Calculated properties

At the DFT-PBEsol level, H_i migration in diamond cubic Si (Fd-3m) (path: the lowest for long-range travel, charge +1) shows a migration barrier of 0.31 eV.

At the ωB97M-V/SMD//B3LYP-D4 level, the aqueous cleavage of the Si-O bond of Si(OH)3-OAs(OH)2 (a cluster model of arsenic-doped oxide) by water (helped by H3PO4) (3 extra explicit H2O, [etchant] = 1 M, associative pathway) (remark: this method missed its lab check) shows a free energy of activation ΔG_act (25 °C, max. rise from reactants or any prior minimum) of 73.6 kJ mol⁻¹, a log₁₀(k_TST/s⁻¹) per bond (25 °C, [etchant] = 1 M) of -0.1 and a log10 of the dilute-limit bimolecular TST rate constant per bond in M⁻¹ s⁻¹ at 25 °C of -0.1.

According to RPBE//r2SCAN+rVV10, initially unpassivated ruthenium (0001) surface with fluorine adsorbed to an areal density of 4.0 atoms/nm² (0.76 nm² surface cell) (remark: r2SCAN+rVV10 missed its lab check on level shifts) has a vacuum level relative to the Fermi level of 5.33 eV and a work function change upon surface modification of 0.53 eV.

According to DFT (r2SCAN), Cu on Ti's site next to a vacancy of Ti in rock-salt TiN (Fm-3m) (in the lowest form on its migration path) (remark: a rival form or path lies close; not checked against measurements) has an Ω_rel of -2.8 Å³.

According to ωB97M-V//ωB97X-D3(BJ), the gas-phase ion-pair formation e⁻ + SiCl2(py) → SiCl2⁻ + pyridine⁺ + e⁻ (py: pyridine) (remark: not checked against measurements) has a thermochemical onset at 0 K of 9.04 eV.

According to CCSD(T)//PBE0-D3(BJ), the gas-phase reaction AlH2(NHMe) → AlH3 + HN=CH2 (remark: not checked against measurements) has a heat of reaction at 298 K (ΔH, negative if exothermic) of 201.7 kJ mol⁻¹.

According to DFT (r2SCAN), the 10 O atoms (those within 4 Å of the defect) at an O vacancy (charge 0; the missing O was bonded to 1 In and 3 Ga; nearest metals Ga at 1.4 Å, Ga at 1.5 Å, Ga at 2.4 Å, In at 2.4 Å and Ga at 3.2 Å) in amorphous In-Ga-Zn oxide (In:Ga:Zn = 1:3:2) (remark: not checked against measurements; a learned potential made the glass) has a mean initial-state ΔE_B(O 1s) relative to the same atoms with no defect of 0.06 eV.

At the DFT (r2SCAN) level, interstitial F in Cu2O (Pn-3m) (remark: a lower state may be missing) shows a number of unpaired electrons (q = 0) of 1 and a number of unpaired electrons (q = -1) of 0.0.